| Formula | Case | Functional | Remark | Result |
|---|---|---|---|---|
| clean ruthenium (0001) surface | reaction HBpin → B(pin)* + H* (HBpin = pinacolborane), lateral cell area: 1.01 nm² | rev-vdW-DF2//r2SCAN+rVV10 | not checked against measurements | ΔE_r for forming the adsorbed products from the non-interacting reactants -1.69 eV |
| the reaction MoO((CH3)3CN)* → Mo((CH3)3CN)* + O* on Mo(111) | - | optB88-vdW//rev-vdW-DF2 | this method puts whole depositions too far uphill | reaction energy with each species adsorbed separately 0.68 eV |